First-principles data

r2SCAN meta-GGA run on ZnBeSe2 (Pna21), at 300 K finished: cutoff frequency for 50% of the phonon heat transport in 100 nm grains = 67 cm⁻¹, cutoff frequency for 90% of the phonon heat transport in 100 nm grains = 170 cm⁻¹
r2SCAN+rVV10 run on Ba2CaAl2P4 (barium calcium aluminum phosphide) (C2/m, monoclinic), at T = 600 K finished: cutoff frequency for 50% of the phonon heat transport in 100 nm grains = 64 cm⁻¹, cutoff frequency for 90% of the phonon heat transport in 100 nm grains = 217 cm⁻¹
r2SCAN meta-GGA run on Ba2Si5N8 (Pmn21, orthorhombic), at T = 600 K finished: cutoff frequency for 50% of the phonon heat transport in 100 nm grains = 213 cm⁻¹, cutoff frequency for 90% of the phonon heat transport in 100 nm grains = 611 cm⁻¹
r2SCAN+rVV10 run on SmSI (R-3m, rhombohedral), at T = 300 K finished: cutoff frequency for 50% of the phonon heat transport in 100 nm grains = 45 cm⁻¹, cutoff frequency for 90% of the phonon heat transport in 100 nm grains = 107 cm⁻¹
r2SCAN+U run on BaFe2(PO4)2 (P1, triclinic), at T = 300 K finished: cutoff frequency for 50% of the phonon heat transport in 100 nm grains = 81 cm⁻¹, cutoff frequency for 90% of the phonon heat transport in 100 nm grains = 278 cm⁻¹
r2SCAN meta-GGA run on Sr2Re6S11 (strontium rhenium sulfide) (R-3c, rhombohedral), at T = 600 K finished: cutoff frequency for 50% of the phonon heat transport in 100 nm grains = 34 cm⁻¹, cutoff frequency for 90% of the phonon heat transport in 100 nm grains = 153 cm⁻¹
r2SCAN meta-GGA run on Sr6YAl(BO3)6 (R-3, rhombohedral), at T = 300 K finished: cutoff frequency for 50% of the phonon heat transport in 100 nm grains = 59 cm⁻¹, cutoff frequency for 90% of the phonon heat transport in 100 nm grains = 164 cm⁻¹
r2SCAN meta-GGA run on Ba2InOsO6 (barium indium osmium oxide) (Fm-3m, cubic), at T = 600 K finished: cutoff frequency for 50% of the phonon heat transport in 100 nm grains = 82 cm⁻¹, cutoff frequency for 90% of the phonon heat transport in 100 nm grains = 268 cm⁻¹
r2SCAN+rVV10 run on Sr6Te3SeS2 (C2/m, monoclinic), at T = 600 K finished: cutoff frequency for 50% of the phonon heat transport in 100 nm grains = 54 cm⁻¹, cutoff frequency for 90% of the phonon heat transport in 100 nm grains = 104 cm⁻¹
r2SCAN meta-GGA run on SmZrF7 (samarium zirconium fluoride) (P21/c, monoclinic), at T = 300 K finished: cutoff frequency for 50% of the phonon heat transport in 100 nm grains = 42 cm⁻¹, cutoff frequency for 90% of the phonon heat transport in 100 nm grains = 137 cm⁻¹
r2SCAN+U run on AgNiIrF6 (P-31c), at 300 K finished: cutoff frequency for 50% of the phonon heat transport in 100 nm grains = 50 cm⁻¹, cutoff frequency for 90% of the phonon heat transport in 100 nm grains = 152 cm⁻¹
r2SCAN+U run on Sr3Cr2O6 (strontium chromium oxide) (I4/mmm, tetragonal), at T = 600 K finished: cutoff frequency for 50% of the phonon heat transport in 100 nm grains = 95 cm⁻¹, cutoff frequency for 90% of the phonon heat transport in 100 nm grains = 398 cm⁻¹
r2SCAN meta-GGA run on Cu2SiSe3 (Cc, monoclinic), at T = 300 K finished: cutoff frequency for 50% of the phonon heat transport in 100 nm grains = 37 cm⁻¹, cutoff frequency for 90% of the phonon heat transport in 100 nm grains = 99 cm⁻¹
r2SCAN+rVV10 run on BaAu2SiS4 (I222), at 300 K finished: cutoff frequency for 50% of the phonon heat transport in 100 nm grains = 37 cm⁻¹, cutoff frequency for 90% of the phonon heat transport in 100 nm grains = 79 cm⁻¹
r2SCAN+U run on Nd2NiMnO6 (P21/c), at 600 K finished: cutoff frequency for 50% of the phonon heat transport in 100 nm grains = 68 cm⁻¹, cutoff frequency for 90% of the phonon heat transport in 100 nm grains = 248 cm⁻¹
r2SCAN+rVV10 run on YBiOS2 (P4/nmm), at 600 K finished: cutoff frequency for 50% of the phonon heat transport in 100 nm grains = 97 cm⁻¹, cutoff frequency for 90% of the phonon heat transport in 100 nm grains = 430 cm⁻¹
r2SCAN+U run on Mn2(AsO4)(OH) (Pnnm), at 300 K finished: cutoff frequency for 50% of the phonon heat transport in 100 nm grains = 57 cm⁻¹, cutoff frequency for 90% of the phonon heat transport in 100 nm grains = 159 cm⁻¹
r2SCAN+rVV10 run on ZnAl4S7 (zinc aluminum sulfide) (Pmn21, orthorhombic), at T = 300 K finished: cutoff frequency for 50% of the phonon heat transport in 100 nm grains = 58 cm⁻¹, cutoff frequency for 90% of the phonon heat transport in 100 nm grains = 199 cm⁻¹
r2SCAN meta-GGA run on MgB4O7 (Cmcm, orthorhombic), at T = 300 K finished: cutoff frequency for 50% of the phonon heat transport in 100 nm grains = 179 cm⁻¹, cutoff frequency for 90% of the phonon heat transport in 100 nm grains = 409 cm⁻¹
r2SCAN+rVV10 run on Ba3Al2P4 (barium aluminum phosphide) (Pnma, orthorhombic), at T = 300 K finished: cutoff frequency for 50% of the phonon heat transport in 100 nm grains = 41 cm⁻¹, cutoff frequency for 90% of the phonon heat transport in 100 nm grains = 208 cm⁻¹
r2SCAN meta-GGA run on Sm3Cu3Sb4 (samarium copper antimonide) (I-43d, cubic), at T = 300 K finished: cutoff frequency for 50% of the phonon heat transport in 100 nm grains = 50 cm⁻¹, cutoff frequency for 90% of the phonon heat transport in 100 nm grains = 127 cm⁻¹
r2SCAN meta-GGA run on Ca2YBiO6 (R3), at 600 K finished: cutoff frequency for 50% of the phonon heat transport in 100 nm grains = 71 cm⁻¹, cutoff frequency for 90% of the phonon heat transport in 100 nm grains = 178 cm⁻¹
r2SCAN+rVV10 run on Cd2Sn2Sb3As (C2, monoclinic), at T = 300 K finished: cutoff frequency for 50% of the phonon heat transport in 100 nm grains = 39 cm⁻¹, cutoff frequency for 90% of the phonon heat transport in 100 nm grains = 94 cm⁻¹
r2SCAN meta-GGA run on alpha-Cu(IO3)2, at T = 300 K finished: cutoff frequency for 50% of the phonon heat transport in 100 nm grains = 43 cm⁻¹, cutoff frequency for 90% of the phonon heat transport in 100 nm grains = 141 cm⁻¹
r2SCAN meta-GGA run on AgAuAl2O4 (silver gold aluminum oxide) (P-6m2, hexagonal), at T = 300 K finished: cutoff frequency for 50% of the phonon heat transport in 100 nm grains = 162 cm⁻¹, cutoff frequency for 90% of the phonon heat transport in 100 nm grains = 392 cm⁻¹
r2SCAN+U run on Sr2NiSbO6 (I4/m, tetragonal), at T = 300 K finished: cutoff frequency for 50% of the phonon heat transport in 100 nm grains = 90 cm⁻¹, cutoff frequency for 90% of the phonon heat transport in 100 nm grains = 300 cm⁻¹
r2SCAN+rVV10 run on MgCd4Te5 (magnesium cadmium telluride) (R3m, rhombohedral), at T = 300 K finished: cutoff frequency for 50% of the phonon heat transport in 100 nm grains = 34 cm⁻¹, cutoff frequency for 90% of the phonon heat transport in 100 nm grains = 84 cm⁻¹
r2SCAN meta-GGA run on In2SiO5 (Pnnm, orthorhombic), at T = 300 K finished: cutoff frequency for 50% of the phonon heat transport in 100 nm grains = 68 cm⁻¹, cutoff frequency for 90% of the phonon heat transport in 100 nm grains = 174 cm⁻¹
r2SCAN meta-GGA run on BaCuTe2O7 (Ama2, orthorhombic), at T = 300 K finished: cutoff frequency for 50% of the phonon heat transport in 100 nm grains = 65 cm⁻¹, cutoff frequency for 90% of the phonon heat transport in 100 nm grains = 266 cm⁻¹
r2SCAN meta-GGA run on SrGe2O5 (Cmce, orthorhombic), at T = 300 K finished: cutoff frequency for 50% of the phonon heat transport in 100 nm grains = 111 cm⁻¹, cutoff frequency for 90% of the phonon heat transport in 100 nm grains = 401 cm⁻¹
r2SCAN+rVV10 run on PdSiSeS2 (C2/m, monoclinic), at T = 600 K finished: cutoff frequency for 50% of the phonon heat transport in 100 nm grains = 71 cm⁻¹, cutoff frequency for 90% of the phonon heat transport in 100 nm grains = 182 cm⁻¹
r2SCAN+U run on CuMnTeO6 (P42nm, tetragonal), at T = 600 K finished: cutoff frequency for 50% of the phonon heat transport in 100 nm grains = 113 cm⁻¹, cutoff frequency for 90% of the phonon heat transport in 100 nm grains = 253 cm⁻¹